Calculated properties

[PET-MAD-S 1.6+D3(BJ) (machine-learned potential)] HfTiSi2C4 (P3m1) (remark: doubtful: the cell is unstable against strain in DFT): elastic stiffness coefficient c44 = 34.40 GPa, Hill-averaged Poisson ratio = 0.321, aggregate compressional wave velocity VP = 6.949 km/s, polycrystalline transverse sound velocity = 3.569 km/s, θD^el = 516.1 K
[r²SCAN] Cd3Mg2SSe4 (R3m), (0001) in-plane biaxial strain of +0.75%: εs = 8.5